orthorhombic ordered InTe0.5Se0.5 in Ima2, no. 46 was studied in DFT (PBEsol), where its a equals 6.873 Å, its unit cell dimension b equals 8.165 Å, its unit-cell edge length c equals 8.161 Å, its density equals 6.327 g/cc and its average nearest-neighbor distance ⟨dNN⟩ equals 2.877 Å. orthorhombic ScNiNO in Pmmm, no. 47 was studied in DFT (PBEsol), where its cell volume per atom equals 10 Å^3/atom. orthorhombic Ir3Fe3Cu2 in Cmmm, no. 65 (-3.6% (001) biaxial strain) was studied in DFT (PBEsol), where its magnetic moment equals 1.1 Bohr magnetons per atom. Within hybrid DFT (HSE06), tetragonal Rb2PbF2I4 in I4/mmm, no. 139 (at the lattice parameters of Cs2PbF2I4) is found to have a calculated Eg (direct) of 1.296 eV. rhombohedral TaNb2Co8Al in R3m, no. 160 (uniaxial strain ε = +1% along [0001]) was studied in DFT-LDA (remark: doubtful), where its magnetic moment equals 0.0 Bohr magnetons per atom. Within hybrid DFT (HSE06), tetragonal ordered Mg0.25Cd0.25Zn0.5O in I-42m, no. 121 is found to have a calculated Eg (direct) of 2.469 eV and a directionally averaged hole effective mass (harmonic mean) of 0.934 m_0. Within hybrid DFT (HSE06), monoclinic Cu2CdIn2Se5 in Cm, no. 8 is found to have a calculated band-gap energy of 0.6 eV. C6H2Br2N2O in P212121 (at 3 GPa) was studied in PET-OMat-S+D3(BJ) (machine-learned potential) (remark: without LO-TO splitting), where its highest-frequency Γ mode without LO–TO splitting equals 3189 1/cm.